Calculated properties

| crystal | symmetry | system | method | result |
|---|---|---|---|---|
| Al3PAs2 | Imm2 | neutral Al vacancy (next to 3 As and 1 P), 30-atom cell, from the pure elements | DFT-PBE | defect formation energy 4.2 eV |
| YN | - | (001) film, about 15 Å thick | DFT-PBEsol | lattice constant a 3.433 Å; mean distance to the nearest neighbour 2.362 Å; height between the outermost atoms 12.02 Å |
| InGa2Al2As5 | Cm | (010) surface, 6.2 Å film | DFT-PBE | ionization potential 5.1 eV |
| Ge (germanium) | P-3m1, trigonal | - | DFT-PBEsol | lattice constant a 4.007 Å; lattice constant c 6.605 Å |